First-principles data

TiNi2ZnAl4 [I4/mmm, tetragonal], titanium-site molybdenum (Mo_Ti), 1 in 4 by r2SCAN+SOC (remark: doubtful: it includes the strain energy of another functional's geometry) -> energy of substitution 0.29 eV
β-indium(II) selenide [P63/mmc, hexagonal], selenium-site vanadium, 1 in 16 by r2SCAN+rVV10 -> energy of substitution 3.77 eV
ordered HfS1.5Se0.5 [P3m1, trigonal], sulfur-site chlorine (Cl_S) (site 1 of 3), 1 in 12 by PET-OMat-S+D3(BJ) (machine-learned potential) -> energy of substitution -0.28 eV
NbCoB2 [Pnma], Zn substituting for Co, 1 in 8 by r2SCAN+rVV10 -> energy of substitution 1.25 eV
WCrMn4 [F-43m], Re substituting for W, 1 in 4 by r2SCAN -> energy of substitution -0.34 eV
Zr3FeSi3 [C2/m, monoclinic], iron-site manganese (Mn_Fe), 1 in 6 by HSE06 -> energy of substitution 0.74 eV
YCuTe2 [P2/m], P substituting for Te (next to 2 Cu), 1 in 16 by PBEsol (remark: doubtful: it includes the strain energy of another functional's geometry) -> energy of substitution 0.38 eV
AgAuS [P21/m], As substituting for S, 1 in 12 by SG4 (remark: doubtful: it includes the strain energy of another functional's geometry) -> energy of substitution 0.97 eV
Ti3TaGa2C2 [P3m1, trigonal], carbon-site chlorine (Cl_C) (next to 6 Ti), 1 in 8 by PBEsol (remark: doubtful) -> energy of substitution 1.32 eV
RbCl (rubidium chloride) [R3m, rhombohedral], rubidium-site strontium (Sr_Rb) (site 1 of 2), 1 in 14 by PET-OMat-S (machine-learned potential) -> energy of substitution 0.10 eV
TaNb2MoC2 [P3m1, trigonal], carbon-site boron (B_C) (next to 6 Nb), 1 in 8 by HSE06 -> energy of substitution 0.56 eV
Rh2PtCuAl8 [C222, orthorhombic], copper-site palladium (Pd_Cu), 1 in 4 by HSE06 (remark: doubtful: it includes the strain energy of another functional's geometry) -> energy of substitution -1.48 eV
CuInSiO4 [Imma], Ga substituting for Si, 1 in 6 by SevenNet-0 (machine-learned potential) -> energy of substitution 2.47 eV
In3Ga3S2Te4 [Cm, monoclinic], sulfur-site phosphorus (P_S) (site 1 of 2), 1 in 6 by r2SCAN+D4 (remark: doubtful: it includes the strain energy of another functional's geometry) -> energy of substitution 1.91 eV
La2Sn5 [P2/m], Ba substituting for La (12-fold site), 1 in 8 by PBEsol (remark: doubtful) -> energy of substitution 0.92 eV
MoCr7 [R-3m, rhombohedral], chromium-site iron (Fe_Cr) (site 3 of 3), 1 in 28 by r2SCAN (remark: doubtful: the reference from which the result counts may be unsound) -> energy of substitution -6.52 eV